Pd5Ge2Si3 in C2/m | PBE (remark: doubtful: the average over energy may be far from the value at the Fermi level itself, and can even change the other way) | DOS within ~0.2 eV of E$_{F}$ 0.331 states/eV per atom